Calculated properties

At the LDA level, AgRh intermetallic (P4/mmm) shows an electronic density of states near the Fermi level (within about 0.4 eV) of 1.357 states/eV per atom, a degree of spin polarisation around E$_{F}$ of -7.61 % and a maximum atom-resolved spin moment of 0.238 μB. According to PBEsol, L12-ordered Au$_{3}$Ag has an electronic density of states near the Fermi level (within about 0.4 eV) of 0.271 states/eV per atom, a Voigt–Reuss–Hill shear modulus of 30.33 GPa, a Hill-averaged Young's modulus of 85.61 GPa, a maximum phonon frequency at Γ (simulation cell) of 160.1 cm-1, a ΔE$_{mix}$ vs. Fm$\bar{3}$m Au and Fm$\bar{3}$m Ag of -47.45 meV/atom and a Poisson's ratio (Voigt–Reuss–Hill average) of 0.411. According to r2SCAN, body-centered cubic V has an electronic density of states near the Fermi level (within about 0.4 eV) of 1.513 states/eV per atom. At the PBEsol level, AgPb (P4/mmm) shows an electronic density of states near the Fermi level (within about 0.4 eV) of 0.366 states/eV per atom, a Voigt–Reuss–Hill shear modulus of 7.49 GPa, a Hill-averaged Young's modulus of 21.65 GPa, a maximum phonon frequency at Γ (simulation cell) of 102.2 cm-1, a Poisson's ratio (Voigt–Reuss–Hill average) of 0.446 and an isotropic aggregate V$_{P}$ of 2.590 km/s. At the LDA level, Mg$_{2}$RhAu intermetallic (P4/mmm) shows an electronic density of states near the Fermi level (within about 0.4 eV) of 0.305 states/eV per atom. At the PBE level, Ag$_{3}$Pb intermetallic (Pm$\bar{3}$m) (remark: doubtful) shows an electronic density of states near the Fermi level (within about 0.4 eV) of 0.315 states/eV per atom. According to LDA, Sc$_{4}$AgRh$_{3}$ intermetallic (Im$\bar{3}$m) has an electronic density of states near the Fermi level (within about 0.4 eV) of 0.598 states/eV per atom and an E$_{mix}$ (ref. ScRh and ScAg, both Pm$\bar{3}$m) of 43.57 meV/atom. At the PBEsol level, Mg3Al5 (Amm2) shows an electronic density of states near the Fermi level (within about 0.4 eV) of 0.407 states/eV per atom, a maximum phonon frequency at Γ (simulation cell) of 307.8 cm-1 and a ΔE$_{mix}$ vs. P63/mmc Mg and P63/mmc Al of 8.141 meV/atom. At the SCAN level, CsCl-type RuZr shows an electronic density of states near the Fermi level (within about 0.4 eV) of 0.301 states/eV per atom. At the PBEsol level, hcp Cd shows an electronic density of states near the Fermi level (within about 0.4 eV) of 0.268 states/eV per atom. At the PBEsol level, Nb$_{3}$Mo intermetallic (Fm$\bar{3}$m) shows an electronic density of states near the Fermi level (within about 0.4 eV) of 0.995 states/eV per atom, a maximum phonon frequency at Γ (simulation cell) of 244.0 cm-1 and a ΔE$_{mix}$ vs. Im$\bar{3}$m Mo and Im$\bar{3}$m Nb of -58.81 meV/atom. At the PBEsol level, NbW intermetallic (P4/nmm) (superlattice period 2 + 2) shows an electronic density of states near the Fermi level (within about 0.4 eV) of 0.616 states/eV per atom, a directionally averaged bare plasma frequency of 7.815 eV, a Drude plasma frequency for light polarized in the basal plane of 7.956 eV, a bare c-axis plasma frequency ω$_{p}$,c of 7.524 eV, a mean ρ$_{0}$ × λ over crystal directions of 7.138 10⁻¹⁶ Ω m² and a ρλ perpendicular to the c-axis of 6.795 10⁻¹⁶ Ω m². At the PW91 level, hexagonal close-packed Zn shows an electronic density of states near the Fermi level (within about 0.4 eV) of 0.226 states/eV per atom. According to r2SCAN+rVV10, Zr2CN (P4/mmm) has an electronic density of states near the Fermi level (within about 0.4 eV) of 0.236 states/eV per atom. At the r2SCAN level, ordered Ta$_{0.5}$Nb$_{0.5}$N (P$\bar{6}$m2) (superlattice period 1 + 1) shows an electronic density of states near the Fermi level (within about 0.4 eV) of 0.070 states/eV per atom. According to r2SCAN+rVV10, Al2Ir (P4/mmm) has an electronic density of states near the Fermi level (within about 0.4 eV) of 0.285 states/eV per atom.